optB86b-vdW run on orthorhombic Cr2TiHf3Si4 (#38) (remark: doubtful: it includes the strain energy of another functional's geometry) finished: excess enthalpy over a mechanical mixture of P4/mbm Hf2CrSi2 and P4/mbm Ti2CrSi2 = 7.572 meV atom⁻¹